Computed values

Task: estimate the r2SCAN+rVV10 result for Ba₂GaNPt (P2₁/m, #11).
Answer: intraband plasma frequency 2.50 eV, rms Fermi velocity ⟨v_F²⟩^(1/2) 4.86 ×10⁵ m/s, ρ_0 × λ 42.6 ×10⁻¹⁶ Ω m², ω_p,min 0.92 eV, maximum Drude plasma frequency 4.02 eV and resistivity–mean free path product along the best axis 17.9 ×10⁻¹⁶ Ω m²

Q: What does DFT-r2SCAN give for O₁₂Rb₂Te₃Y (R3̄m, #166)?
A: The total spin magnetic moment with spin-orbit coupling is 1.00 μB per formula unit.

Task: estimate the DFT-HSE06 result for Cs3Ta(O2)4 (I-42m).
Answer: calculated direct band gap 5.58 eV, calculated E_g (with SOC) 5.41 eV and calculated smallest same-k valence-to-conduction gap with SOC 5.56 eV

Q: What does DFT-r2SCAN give for CuPd₂Y₂ (Immm, #71)?
A: The intraband plasma frequency is 3.54 eV, the rms Fermi velocity ⟨v_F²⟩^(1/2) is 4.47 ×10⁵ m/s, the ρ_0 × λ is 19.2 ×10⁻¹⁶ Ω m², the ω_p,min is 2.78 eV, the maximum Drude plasma frequency is 4.59 eV and the resistivity–mean free path product along the best axis is 13.0 ×10⁻¹⁶ Ω m².

Q: What does r2SCAN+rVV10 give for BrCl₃H₂U₂ (P3m1, #156)?
A: The n(U 6d) per atom summed over filled states is 1.7, the mean energy of the filled uranium 6d states measured from the valence band edge is -5.20 eV, the n(U 5f) per atom summed over filled states is 3.2, the mean energy of the filled uranium 5f states measured from the valence band edge is -0.36 eV, the n(H 1s) per atom summed over filled states is 1.1 and the mean energy of the filled hydrogen 1s states measured from the valence band edge is -4.52 eV.

Task: estimate the DFT-r2SCAN result for Au₄In₃SbSn₂ (P3m1, #156).
Answer: atomic volume 23.9 A^3/atom

Task: estimate the r2SCAN+U result for CoLi₃MnO₅ (C2/m, #12).
Answer: nearest-neighbour Mn–O distance 1.89 Å, nearest-neighbour Co–O distance 1.90 Å and nearest-neighbour Li–O distance 1.98 Å

Q: What does DFT-HSE06 give for Ac₃Mg₂O₉V (P3̄m1, #164)?
A: The calculated energy band gap is 2.52 eV.